- Ga$_{3}$AlN$_{2}$As$_{2}$ (Cmm2, #35): PBEsol D(E) averaged from about 0.2 eV below to about 0.2 eV above E$_{F}$ 0.177 states/eV per atom
- Zr$_{6}$PdSi$_{2}$ (P$\bar{6}$2m, #189): r²SCAN D(E) averaged from about 0.2 eV below to about 0.2 eV above E$_{F}$ 0.942 states/eV per atom
- NbZrCN (R3m, #160), with the lattice vectors of VZrCN: PBEsol D(E) averaged from about 0.2 eV below to about 0.2 eV above E$_{F}$ 0.295 states/eV per atom, mean magnitude of the group velocity on the Fermi surface 7.506 10⁵ m/s
- Ti$_{2}$PtAu (Cmmm, #65): r²SCAN D(E) averaged from about 0.2 eV below to about 0.2 eV above E$_{F}$ 1.040 states/eV per atom, mean magnitude of the group velocity on the Fermi surface 3.911 10⁵ m/s, Drude plasma energy ħω_p averaged over directions 5.641 eV, ρ × λ (directional average) 7.127 10⁻¹⁶ Ω m²